DFT results

r2SCAN predicts that the As_Ga-B_Ga complex in zinc-blende gallium monoarsenide (F4̄3m) (charge 0, Cs symmetry, local vibrational mode: the highest of 3) has an isotope shift of the harmonic wavenumber (¹⁰B in place of ¹¹B at the defect's B) of 23.7 cm-1.

r2SCAN predicts that the Hf_Ge-Si_Ge complex in alpha-quartz germanium(IV) oxide (P3₁21) (charge 0, C1 symmetry, local vibrational mode: the 8th highest of 9, in a phonon gap) (remark: its lab check passed, but had no case like this) has an isotope shift of the harmonic wavenumber (³⁰Si in place of ²⁸Si at the defect's Si) of -1.4 cm-1.

r2SCAN predicts that the Mg_Ga-Si_Ga complex in wurtzite gallium mononitride (P6₃mc) (charge 0, C1 symmetry, local vibrational mode: the 3rd highest of 9, mainly a stretch of N-Si) (remark: may lie within the host's longitudinal optical band) has an isotope shift of the harmonic wavenumber (³⁰Si in place of ²⁸Si at the defect's Si) of -4.5 cm-1 and an isotope shift of the harmonic wavenumber (¹⁵N in place of ¹⁴N at an N 1.79 Å from the defect's Si) of -13.9 cm-1.

r2SCAN predicts that Ge on In's site next to Si on In's site in bixbyite In2O3 (Ia-3) (charge +2, C1 symmetry, local vibrational mode: the 4th highest of 5 found about its light atoms, mainly a stretch of O-Si) (remark: its lab check passed, but had no case like this) has an isotope shift of the harmonic wavenumber (³⁰Si in place of ²⁸Si at the defect's Si) of -2.8 cm-1.

r2SCAN gives C on S's site next to a vacancy of S in 2H-WS2 (P63/mmc) (2H polytype, at the measured lattice, charge 0, C3v symmetry, local vibrational mode: the 2nd highest of 2) an isotope shift of the harmonic wavenumber (¹³C in place of ¹²C at the defect's C) of -18.9 cm-1.

r2SCAN gives N on P's site next to interstitial H in zinc-blende GaP (F-43m) (charge +1, C3v symmetry, local vibrational mode: the highest of 4, mainly a stretch of N-H) an isotope shift of the harmonic wavenumber (D in place of the defect's H) of -898.9 cm-1, a harmonic H/D wavenumber ratio (D in place of the defect's H) of 1.370 and an isotope shift of the harmonic wavenumber (¹⁵N in place of ¹⁴N at the defect's N) of -7.1 cm-1.

r2SCAN gives a Si_Zr center in baddeleyite (zirconium(IV) oxide) (charge -1, C1 symmetry, local vibrational mode: the 2nd highest of 2, mainly a stretch of O-Si) (remark: its lab check passed, but had no case like this; may lie within the host's longitudinal optical band) an isotope shift of the harmonic wavenumber (³⁰Si in place of ²⁸Si at the defect's Si) of -6.3 cm-1.